{"compound": "m-HfO₂ (001) slab in vacuum (P21/c, 6 cation layers)", "system": "2×1 cell, bare, doped with 1 Ti for Hf per 53 Å² cell, dopants in the second cation layer", "method": "LDA on r2SCAN+rVV10 geometries", "remark": "not checked against measurements", "E_sol (from rutile TiO₂, releasing m-HfO₂) [eV per Ti]": 0.181, "Δ(E_vac,near − E_vac,far) on doping (faces near to and far from the dopants) [eV]": -0.02}